{"compound": "LaNi4B", "space_group": "P6/mmm", "method": "r²SCAN", "elastic shear modulus [GPa]": 71, "Young's modulus E [GPa]": 185}
{"compound": "LaZnGa", "space_group": "Pnma", "method": "r²SCAN", "crystallographic density D_x [g/cm^3]": 6.74, "E_compound − E_competing phases [meV/atom]": 6, "cohesive energy [eV atom⁻¹]": 3.37, "density of states at the Fermi level [per eV per atom]": 0.32}
{"compound": "LiS2Sb", "space_group": "Pna2_1, no. 33", "method": "r²SCAN", "ΔH_f [eV atom⁻¹]": -0.76}
{"compound": "BeNaP", "space_group": "P4/nmm, no. 129", "method": "LAK", "crystallographic density D_x [g/cm^3]": 2.25, "E_compound − E_competing phases [meV/atom]": 38}